methylated amorphous SiO2 (a model of SiOCH), with 2.8 Si-CH3 and 1.4 OH per nm², reaction OH* + MeSH → SMe* + H2O (MeSH = methanethiol), 1.45 nm² cell / rev-vdW-DF2//r2SCAN+rVV10 (remark: r2SCAN+rVV10 missed its lab check on barriers; one patch of a glass that a learned potential made; the slab may have a lower form) / ΔE‡ (from the adsorbed state) 1.57 eV / ETS relative to the separated reactants 1.02 eV
Si(001)-(2×1) with no spectator adsorbates around the reaction site, reaction Br* + H* → HBr(g) (recombinative desorption) at neighbouring atoms of two dimers in one row (Si-Br and Ge-H), 2.36 nm² cell / rev-vdW-DF2//r2SCAN+rVV10 (remark: r2SCAN+rVV10 missed its lab check on barriers; a state with two lone dangling bonds may have a lower, spin-polarized form; no saddle was found) / activation energy Ea 1.92 eV
hydrogen-terminated Ge(110) surface, reaction PH3(g) + H* → PH2* + H2(g) (exchange with a surface group; the two bonds swap partners) at a surface Ge atom, 1.36 nm² cell / r2SCAN+rVV10 (remark: not checked against measurements) / transition-state energy relative to the adsorbed state 2.10 eV / ETS relative to separated reactants 1.95 eV / reverse barrier from the adsorbed products 2.28 eV / effective energy barrier including the desorption step (largest climb from any state to any later state) 2.10 eV
a-HfO2 slab with 6.7 surface OH per nm², reaction O-H* + Hf(OtBu)4 → O-Hf(OtBu)3* + tBuOH (Hf(OtBu)4 = tetrakis(tert-butoxo)hafnium) at a full inhibitor layer of bis(dimethylamino)dimethylsilane (bound by SiMe2(NMe2)2 + H* → SiC4H12N* + C2H7N; 1.7 per nm²), 1.19 nm² cell / optB88-vdW//r2SCAN+rVV10 (remark: not checked against measurements; a higher saddle may lie on the way; a surface atom is drawn up, over an unknown barrier; an unconfirmed saddle; crowded by its periodic images; one patch of a glass that a learned potential made) / ΔE‡ (from the adsorbed state) 1.63 eV
bare TiN(100) slab, reaction C2H5O* + H2 → EtOH + H* at a full inhibitor layer of ethanol (bound by EtOH → C2H5O* + ½ H2; 6.7 per nm²), 1.78 nm² cell / rev-vdW-DF2//r2SCAN+rVV10 (remark: r2SCAN+rVV10 missed its lab check on layers' densities and losses) / ΔE‡ (from the adsorbed state) 0.43 eV / ETS relative to the separated reactants 0.47 eV / ΔE, separated reactants → adsorbed products 0.42 eV / E(separated products) − E(separated reactants) 1.97 eV / desorption energy of the gaseous by-product 1.55 eV
bare Si(001)-2×1 surface, reaction SiH2Cl2(g) → SiHCl2* + H* (dissociative adsorption; SiHCl2 goes to the P atom and H to the Si atom) at the two atoms of one dimer (bare Si and bare P), 2.36 nm² cell / RPBE//r2SCAN+rVV10 (remark: r2SCAN+rVV10 missed its lab check on barriers; a lower path may exist) / transition-state energy relative to the adsorbed state 0.46 eV / ETS relative to separated reactants 0.67 eV / reverse barrier 1.40 eV / overall energy barrier (largest rise from any state to a later one) 0.67 eV
bare Ge(001)-2×1 surface, reaction Al (second layer) + Ge (top layer) → Al (top layer) + Ge (second layer) (direct exchange between the top two layers; the two bonded atoms swap places directly, with no adatom or vacancy to help), 2.56 nm² cell / r2SCAN+rVV10 (remark: not checked against measurements; its electronic state is in doubt) / activation energy Ea 1.38 eV / reverse barrier 1.76 eV
amorphous Al2O3 with 7.2 OH per nm², reaction SiMe3(NEt2) → SiMe3* + NEt2* (SiMe3(NEt2) = (diethylamino)trimethylsilane), 1.11 nm² cell / optB88-vdW//r2SCAN+rVV10 (remark: r2SCAN+rVV10 missed its lab check on barriers; one patch of a glass that a learned potential made; the slab has a lower form) / ΔE‡ (from the adsorbed state) 1.59 eV / ETS relative to the separated reactants 0.32 eV
Cl-terminated Si(001)-(2×1) under −1.5% in-plane strain, reaction SiH4(g) + Cl* → H* + SiH3Cl(g) (exchange with a surface group; the two bonds swap partners) at a surface Si atom, 2.29 nm² cell / RPBE//r2SCAN+rVV10 (remark: not checked against measurements) / transition-state energy relative to the adsorbed state 2.13 eV / ETS relative to separated reactants 2.19 eV / reverse barrier from the adsorbed products 1.25 eV
W(110) with 3.5 F per nm² on its terrace, etch step *WO2F + *F → WO2F2(g) (the W is an adatom, and takes F from the terrace), 1.13 nm² cell / RPBE//r2SCAN+rVV10 (remark: not checked against measurements; other bonds change too; the saddle may be that of another motion) / energy barrier -0.05 eV / reverse barrier from the adsorbed products 0.03 eV / overall activation barrier including product desorption (maximum energy increase from any state to a subsequent one) 2.48 eV
anatase TiO2(101) without adsorbates, etch step (*Cl)2(*O)(*OH)TiCl2 → the surface without it + TiCl4(g) (TiCl4 leaving; once the site has reacted with 4 HCl), 1.16 nm² cell / HSE06-D3(BJ)//r2SCAN+rVV10 (remark: not checked against measurements; the saddle covers only part of the step; the saddle may be that of another motion) / energy barrier 1.33 eV / reverse barrier from the adsorbed products 0.08 eV / overall activation barrier including product desorption (maximum energy increase from any state to a subsequent one) 2.11 eV
bare Ru(0001), reaction Ti(NMe2)3* → Ti(NMe2)2* + NMe2* (further dissociation; following Ti(NMe2)4 → Ti(NMe2)3* + NMe2*; the grafted Ti is bonded to three Ru of the surface), 1.01 nm² cell / r2SCAN+rVV10 (remark: not checked against measurements) / activation energy Ea 0.67 eV / reverse barrier 0.09 eV
Mo(110) (clean surface), reaction Si(NCO)4 → Si(NCO)3* + NCO*, 1.12 nm² cell / optB88-vdW//r2SCAN+rVV10 (remark: r2SCAN+rVV10 missed its lab check on barriers) / ΔE‡ (from the adsorbed state) 0.98 eV / ETS relative to the separated reactants -3.44 eV
clean Si0.75Ge0.25(001)-(2×1) at the in-plane lattice constant of Si (−1.0% strain), reaction Si2H6(g) → Si2H5* + H* (dissociative adsorption) at the two atoms of one dimer (bare Ge and bare Ge), 2.36 nm² cell / RPBE//r2SCAN+rVV10 (remark: r2SCAN+rVV10 missed its lab check on barriers; one random arrangement of the alloy) / transition-state energy relative to the adsorbed state 0.72 eV / ETS relative to separated reactants 0.83 eV / reverse barrier 1.63 eV / overall energy barrier (largest rise from any state to a later one) 0.83 eV
amorphous WO3 with 4.1 OH/nm² (model of the native oxide on W), reaction OH* + EtOH → OEt* + H2O (EtOH = ethanol), 1.46 nm² cell / optB88-vdW//r2SCAN+rVV10 (remark: r2SCAN+rVV10 missed its lab check on barriers; one patch of a glass that a learned potential made) / ΔE‡ (from the adsorbed state) 1.40 eV / ETS relative to the separated reactants 0.39 eV
4H-SiC(0001), with one OH on each top Si atom, reaction O-H* + Hf(NMe2)4 → O-Hf(NMe2)3* + HNMe2 (first ligand exchange), 0.98 nm² cell / RPBE//r2SCAN+rVV10 (remark: r2SCAN+rVV10 missed its lab check on barriers; a barrierless path may exist; a lower path may exist; on the hexagonally stacked one of this polytype's two terraces) / transition-state energy relative to the adsorbed state 0.47 eV / ETS relative to separated reactants 1.88 eV
tetragonal SrTiO3(001) (clean, SrO-terminated), etch step CF3I(g) → CF3 (on 1 O and 2 Sr) + I (on 2 Sr) (CF3I breaking its C-I bond), 1.21 nm² cell / ωB97M-V//r2SCAN+rVV10 (remark: not checked against measurements) / ΔE‡ relative to the adsorbed state 1.96 eV / transition state energy with respect to the separated reactants 1.16 eV / reverse barrier 4.92 eV
amorphous Ta2O5 with 4.7 OH per nm², reaction O-H* + MoCl5 → O-MoCl4* + HCl, 1.27 nm² cell / rev-vdW-DF2//r2SCAN+rVV10 (remark: r2SCAN+rVV10 missed its lab check on barriers; a higher saddle may lie on the way; includes a surface proton's move; one patch of a glass that a learned potential made; other bonds change too; the slab has a lower form) / ΔE‡ (from the adsorbed state) 0.31 eV
β-Si3N4(0001) with 6.0 OH and 6.0 NH per nm², reaction O-H* + HfCp2Cl2 → O-Hf(C5H5)Cl2* + CpH (HfCp2Cl2 = dichlorobis(cyclopentadienyl)hafnium), 1.50 nm² cell / rev-vdW-DF2//r2SCAN+rVV10 (remark: r2SCAN+rVV10 missed its lab check on barriers; the slab has a lower form) / ΔE‡ (from the adsorbed state) 1.60 eV / ETS relative to the separated reactants 0.95 eV
clean GaAs(110), reaction Be (adatom) + Ga (top layer) → Be (top layer) + Ga (adatom) (an adatom's exchange into the top layer), 1.35 nm² cell / rev-vdW-DF2//r2SCAN+rVV10 (remark: not checked against measurements) / activation energy Ea 0.22 eV / reverse barrier 1.15 eV
AlN(0001) with 3/4 ML NH2 and 1/4 ML NH3 on the top-layer Al atoms, reaction N-H* + Ru(EtCp)(dmpd) → N-Ru(dmpd)* + EtCpH (Ru(EtCp)(dmpd) = (2,4-dimethylpentadienyl)(ethylcyclopentadienyl)ruthenium), 1.00 nm² cell / rev-vdW-DF2//r2SCAN+rVV10 (remark: r2SCAN+rVV10 missed its lab check on barriers; crowded by its periodic images; the polar slab has an unscreened field) / ΔE‡ (from the adsorbed state) 3.21 eV / ETS relative to the separated reactants 2.51 eV
pristine α-MoO3(010), ligand transfer O* + COCl2 → O-COCl* + Cl*, which hands Cl to a top Mo atom (originally bonded to 6 O), 1.29 nm² cell / ωB97M-V//r2SCAN+rVV10 (remark: not checked against measurements; the slab may be too thin) / ΔE‡ relative to the adsorbed state 2.09 eV / transition state energy with respect to the separated reactants 1.72 eV / reverse barrier 1.23 eV / overall barrier (largest rise from any state to a later one) 2.09 eV
HfF4(100) surface, ligand transfer F* + SiCl2(CH3)2 → Cl* + SiFCl(CH3)2, which hands Cl to a top Hf atom (originally bonded to 6 F), 1.52 nm² cell / ωB97M-V//r2SCAN+rVV10 (remark: r2SCAN+rVV10 missed its lab check on barriers) / ΔE‡ relative to the adsorbed state 1.02 eV / transition state energy with respect to the separated reactants 0.03 eV / reverse barrier from the adsorbed products 1.03 eV / overall activation barrier including product desorption (maximum energy increase from any state to a subsequent one) 1.02 eV
Cu(111) (clean surface), reaction CHO2* → H* + CO2 at a full inhibitor layer of HCOOH (bound by HCOOH → CHO2* + ½ H2; 6.7 per nm²), 1.48 nm² cell / RPBE//r2SCAN+rVV10 (remark: r2SCAN+rVV10 missed its lab check on layers' densities and losses; a higher saddle may lie on the way; other bonds change too) / reaction barrier 0.66 eV